Calculated properties

[r2SCAN+SOC + Boltzmann transport with a constant relaxation time] cubic AgTe3 in Im-3m, #229, relaxed using the r2SCAN functional (remark: the same calculation in r2SCAN missed its lab check on Hall coefficients for a constant mean free path; without dispersion, so weakly bound layers or chains may lie too far apart; the lattice has imaginary phonons at 295 K in one or more functionals): 295 K ordinary Hall coeff. (low field, − for electrons, + for holes) = -0.678 ×10⁻¹⁰ m³/C
[PBEsol + Boltzmann transport with a constant relaxation time] hexagonal LaHg3 in P63/mmc, #194, relaxed using the r2SCAN functional (remark: the same calculation in r2SCAN missed its lab check on Hall coefficients for a constant mean free path; the mean Hall coefficient's sign depends on the scattering that is assumed): normal Hall coefficient at 295 K (low field along a, negative for n-type conduction) = -1.68 ×10⁻¹⁰ m³/C, normal Hall coefficient at 295 K in a weak magnetic field parallel to c (negative for n-type conduction) = -0.926 ×10⁻¹⁰ m³/C, ordinary ⟨R_H⟩ (295 K, B → 0, orientation average) = -1.43 ×10⁻¹⁰ m³/C
[HSE06 + Boltzmann transport with a constant mean free path] Nb5N6 in P63/mcm, r2SCAN structure (remark: the same calculation in r2SCAN missed its lab check; a component's sign depends on the scattering that is assumed): normal Hall coefficient at 295 K (low field along a, negative for n-type conduction) = -7.20 ×10⁻¹⁰ m³/C, normal Hall coefficient at 295 K in a weak magnetic field parallel to c (negative for n-type conduction) = 4.76 ×10⁻¹⁰ m³/C, ordinary ⟨R_H⟩ (295 K, B → 0, orientation average) = -3.21 ×10⁻¹⁰ m³/C
[r2SCAN+SOC + Boltzmann transport with a constant mean free path] monoclinic TaNi3, r2SCAN-relaxed structure, a < b < c (remark: the same calculation in r2SCAN missed its lab check; the mean Hall coefficient's sign depends on the scattering that is assumed; so anisotropic that a polycrystal's value can lie far from the mean): ordinary ⟨R_H⟩ (295 K, B → 0, orientation average) = -0.386 ×10⁻¹⁰ m³/C
[r2SCAN + Boltzmann transport with a constant mean free path] monoclinic Ca5Au4 in P21/c, #14, r²SCAN geometry, c < a < b setting (remark: this method missed its lab check; the bands' parts of the mean Hall coefficient nearly cancel, so unequal scattering could change even its sign): ordinary ⟨R_H⟩ (295 K, B → 0, orientation average) = -2.23 ×10⁻¹⁰ m³/C
[LAK + Boltzmann transport with a constant relaxation time] zeta-CoZn13, DFT structure at the r2SCAN level, a axis longest and c shortest (remark: the same calculation in r2SCAN missed its lab check on Hall coefficients for a constant mean free path): ordinary ⟨R_H⟩ (295 K, B → 0, orientation average) = 3.16 ×10⁻¹⁰ m³/C
[PBEsol + Boltzmann transport with electron-phonon scattering] CrB-type SrSi, cell edges c, a, b in order of increasing length (remark: the same calculation in r2SCAN missed its lab check on Hall coefficients for a constant mean free path; so anisotropic that a polycrystal's value can lie far from the mean; the functionals disagree on the Hall coefficient's sign): normal Hall coefficient at 295 K (low field along a, negative for n-type conduction) = -14.2 ×10⁻¹⁰ m³/C, ordinary Hall coefficient for B ∥ b and ω_cτ ≪ 1 at 295 K (R_H < 0 for electrons) = 10.2 ×10⁻¹⁰ m³/C, normal Hall coefficient at 295 K in a weak magnetic field parallel to c (negative for n-type conduction) = 2.46 ×10⁻¹⁰ m³/C, ordinary ⟨R_H⟩ (295 K, B → 0, orientation average) = -0.516 ×10⁻¹⁰ m³/C
[HSE06 + Boltzmann transport with a constant mean free path] LuPt in Pnma, r2SCAN structure, axes b < c < a (remark: the same calculation in r2SCAN missed its lab check; a component's sign depends on the scattering that is assumed): normal Hall coefficient at 295 K (low field along a, negative for n-type conduction) = -1.26 ×10⁻¹⁰ m³/C, ordinary Hall coefficient for B ∥ b and ω_cτ ≪ 1 at 295 K (R_H < 0 for electrons) = -0.554 ×10⁻¹⁰ m³/C, normal Hall coefficient at 295 K in a weak magnetic field parallel to c (negative for n-type conduction) = 0.625 ×10⁻¹⁰ m³/C, ordinary ⟨R_H⟩ (295 K, B → 0, orientation average) = -0.396 ×10⁻¹⁰ m³/C
[PBEsol + Boltzmann transport with a constant mean free path] cubic NaPd3O4 in Pm-3n, #223, relaxed using the r2SCAN functional (remark: the same calculation in r2SCAN missed its lab check): 295 K ordinary Hall coeff. (low field, − for electrons, + for holes) = -0.016 ×10⁻¹⁰ m³/C
[HSE06 + Boltzmann transport with a constant relaxation time] fluorite-type PtAl2, relaxed using the r2SCAN functional (remark: the same calculation in r2SCAN missed its lab check on Hall coefficients for a constant mean free path): 295 K ordinary Hall coeff. (low field, − for electrons, + for holes) = 0.984 ×10⁻¹⁰ m³/C
[PBEsol + Boltzmann transport with a constant relaxation time] tetragonal SrRu2P2 in I4/mmm, #139, relaxed using the r2SCAN functional (remark: the same calculation in r2SCAN missed its lab check on Hall coefficients for a constant mean free path): normal Hall coefficient at 295 K (low field along a, negative for n-type conduction) = 4.25 ×10⁻¹⁰ m³/C, normal Hall coefficient at 295 K in a weak magnetic field parallel to c (negative for n-type conduction) = -6.80 ×10⁻¹⁰ m³/C, ordinary ⟨R_H⟩ (295 K, B → 0, orientation average) = 0.565 ×10⁻¹⁰ m³/C
[LAK + Boltzmann transport with a constant mean free path] tetragonal NaBi in P4/mmm, #123, relaxed using the r2SCAN functional (remark: the same calculation in r2SCAN missed its lab check; without dispersion, so weakly bound layers or chains may lie too far apart; the lattice has imaginary phonons at 295 K in one or more functionals; a component's sign depends on the scattering that is assumed; so anisotropic that a polycrystal's value can lie far from the mean): normal Hall coefficient at 295 K (low field along a, negative for n-type conduction) = 2.45 ×10⁻¹⁰ m³/C, normal Hall coefficient at 295 K in a weak magnetic field parallel to c (negative for n-type conduction) = 0.098 ×10⁻¹⁰ m³/C, ordinary ⟨R_H⟩ (295 K, B → 0, orientation average) = 1.66 ×10⁻¹⁰ m³/C
[HSE06 + Boltzmann transport with a constant mean free path] Pt3Al in P4/mbm, r2SCAN structure (remark: the same calculation in r2SCAN missed its lab check; the mean Hall coefficient's sign depends on the scattering that is assumed): normal Hall coefficient at 295 K (low field along a, negative for n-type conduction) = -1.51 ×10⁻¹⁰ m³/C, normal Hall coefficient at 295 K in a weak magnetic field parallel to c (negative for n-type conduction) = -0.436 ×10⁻¹⁰ m³/C, ordinary ⟨R_H⟩ (295 K, B → 0, orientation average) = -1.15 ×10⁻¹⁰ m³/C
[HSE06 + Boltzmann transport with a constant mean free path] orthorhombic Ba3Al2Ge2 in Immm, #71, r2SCAN-relaxed structure, a < b < c (remark: the same calculation in r2SCAN missed its lab check; a component's sign depends on the scattering that is assumed; so anisotropic that a polycrystal's value can lie far from the mean): normal Hall coefficient at 295 K (low field along a, negative for n-type conduction) = 24.0 ×10⁻¹⁰ m³/C, ordinary Hall coefficient for B ∥ b and ω_cτ ≪ 1 at 295 K (R_H < 0 for electrons) = -22.6 ×10⁻¹⁰ m³/C, normal Hall coefficient at 295 K in a weak magnetic field parallel to c (negative for n-type conduction) = -2.76 ×10⁻¹⁰ m³/C, ordinary ⟨R_H⟩ (295 K, B → 0, orientation average) = -0.456 ×10⁻¹⁰ m³/C
[r2SCAN+SOC + Boltzmann transport with a constant mean free path] ZrMoSi in Pnma, r2SCAN structure, axes b < a < c (remark: the same calculation in r2SCAN missed its lab check; a component's sign depends on the scattering that is assumed): normal Hall coefficient at 295 K (low field along a, negative for n-type conduction) = 1.75 ×10⁻¹⁰ m³/C, ordinary Hall coefficient for B ∥ b and ω_cτ ≪ 1 at 295 K (R_H < 0 for electrons) = -4.56 ×10⁻¹⁰ m³/C, normal Hall coefficient at 295 K in a weak magnetic field parallel to c (negative for n-type conduction) = 0.314 ×10⁻¹⁰ m³/C, ordinary ⟨R_H⟩ (295 K, B → 0, orientation average) = -0.831 ×10⁻¹⁰ m³/C
[LAK + Boltzmann transport with a constant relaxation time] B2 TiRu in Pm-3m, r2SCAN structure (remark: the same calculation in r2SCAN missed its lab check on Hall coefficients for a constant mean free path): 295 K ordinary Hall coeff. (low field, − for electrons, + for holes) = 5.19 ×10⁻¹⁰ m³/C
[r2SCAN+SOC + Boltzmann transport with a constant relaxation time] TaRh2 in Pnma, r2SCAN structure, axes b < a < c (remark: the same calculation in r2SCAN missed its lab check on Hall coefficients for a constant mean free path): normal Hall coefficient at 295 K (low field along a, negative for n-type conduction) = 9.05 ×10⁻¹⁰ m³/C, ordinary Hall coefficient for B ∥ b and ω_cτ ≪ 1 at 295 K (R_H < 0 for electrons) = 15.0 ×10⁻¹⁰ m³/C, normal Hall coefficient at 295 K in a weak magnetic field parallel to c (negative for n-type conduction) = 17.6 ×10⁻¹⁰ m³/C, ordinary ⟨R_H⟩ (295 K, B → 0, orientation average) = 13.9 ×10⁻¹⁰ m³/C
[r2SCAN+SOC + Boltzmann transport with a constant mean free path] SrZn5 in Pnma, r2SCAN structure, axes b < c < a (remark: the same calculation in r2SCAN missed its lab check; a component's sign depends on the scattering that is assumed): normal Hall coefficient at 295 K (low field along a, negative for n-type conduction) = 3.80 ×10⁻¹⁰ m³/C, ordinary Hall coefficient for B ∥ b and ω_cτ ≪ 1 at 295 K (R_H < 0 for electrons) = 2.43 ×10⁻¹⁰ m³/C, normal Hall coefficient at 295 K in a weak magnetic field parallel to c (negative for n-type conduction) = 4.17 ×10⁻¹⁰ m³/C, ordinary ⟨R_H⟩ (295 K, B → 0, orientation average) = 3.47 ×10⁻¹⁰ m³/C
[r2SCAN+SOC + Boltzmann transport with a constant relaxation time] rhombohedral RbGa7 in R-3m, #166, relaxed using the r2SCAN functional (remark: the same calculation in r2SCAN missed its lab check on Hall coefficients for a constant mean free path; a component's sign depends on the scattering that is assumed; so anisotropic that a polycrystal's value can lie far from the mean): normal Hall coefficient at 295 K (low field along a, negative for n-type conduction) = -37.0 ×10⁻¹⁰ m³/C, normal Hall coefficient at 295 K in a weak magnetic field parallel to c (negative for n-type conduction) = 23.5 ×10⁻¹⁰ m³/C, ordinary ⟨R_H⟩ (295 K, B → 0, orientation average) = -16.8 ×10⁻¹⁰ m³/C
[PBEsol + Boltzmann transport with a constant mean free path] monoclinic Ta2Te3 in C2/m, #12, relaxed using the r2SCAN functional, b the shortest axis and a the longest (remark: the same calculation in r2SCAN missed its lab check; without dispersion, so weakly bound layers or chains may lie too far apart; so anisotropic that a polycrystal's value can lie far from the mean): ordinary ⟨R_H⟩ (295 K, B → 0, orientation average) = -11.7 ×10⁻¹⁰ m³/C
[r2SCAN + Boltzmann transport with a constant relaxation time] monoclinic NbTe2 in C2/m, r2SCAN structure, axes b < c < a (remark: this method missed its lab check on Hall coefficients for a constant mean free path; without dispersion, so weakly bound layers or chains may lie too far apart; so anisotropic that a polycrystal's value can lie far from the mean): ordinary ⟨R_H⟩ (295 K, B → 0, orientation average) = 4.16 ×10⁻¹⁰ m³/C
[HSE06 + Boltzmann transport with a constant relaxation time] orthorhombic Li2In in Cmcm, #63, r²SCAN geometry, c < a < b setting (remark: the same calculation in r2SCAN missed its lab check on Hall coefficients for a constant mean free path): normal Hall coefficient at 295 K (low field along a, negative for n-type conduction) = 1.47 ×10⁻¹⁰ m³/C, ordinary Hall coefficient for B ∥ b and ω_cτ ≪ 1 at 295 K (R_H < 0 for electrons) = 0.538 ×10⁻¹⁰ m³/C, normal Hall coefficient at 295 K in a weak magnetic field parallel to c (negative for n-type conduction) = 1.91 ×10⁻¹⁰ m³/C, ordinary ⟨R_H⟩ (295 K, B → 0, orientation average) = 1.31 ×10⁻¹⁰ m³/C
[r2SCAN + Boltzmann transport with a constant relaxation time] LaAg2In in Fm-3m, r2SCAN structure (remark: this method missed its lab check on Hall coefficients for a constant mean free path; the lattice has imaginary phonons at 295 K in one or more functionals): 295 K ordinary Hall coeff. (low field, − for electrons, + for holes) = 0.182 ×10⁻¹⁰ m³/C
[HSE06 + Boltzmann transport with a constant mean free path] tetragonal LaPd2Al2 in P4/nmm, #129, relaxed using the r2SCAN functional (remark: the same calculation in r2SCAN missed its lab check; the mean Hall coefficient's sign depends on the scattering that is assumed; so anisotropic that a polycrystal's value can lie far from the mean): normal Hall coefficient at 295 K (low field along a, negative for n-type conduction) = -0.875 ×10⁻¹⁰ m³/C, normal Hall coefficient at 295 K in a weak magnetic field parallel to c (negative for n-type conduction) = 0.756 ×10⁻¹⁰ m³/C, ordinary ⟨R_H⟩ (295 K, B → 0, orientation average) = -0.332 ×10⁻¹⁰ m³/C